Simulation summary

Ta5MoC6 [P-3m1, No. 164] was studied in PET-MAD-S 1.6 (machine-learned potential), where its volume per atom equals 11 Å³ per atom.